Crystal; Space group; Case; Method; Calculated band gap [eV]
Cs2SnF6; Fm-3m; -; GW (G0W0 from HSE06); 10.63
Pb4Sn2Se5Te; P3m1; -; HSE06; 0.45
orthorhombic Ni₂CuIn₅; Imm2; at 4 gigapascals; HSE06; 0.00
Pb2CdSnS4; R-3m; -; evGW@r²SCAN; 0.75
monoclinic Nb₁₀Mo; C2/m; -; r²SCAN+SOC; 0.00
Ta3Nb4Ru6; R-3m; -; r²SCAN; 0.00
cubic Li₂Ti₃NbO₈; P4₃32; -; HSE06; 0.00
cubic In₂CaGe; Fm3̄m; -; OFR2; 0.00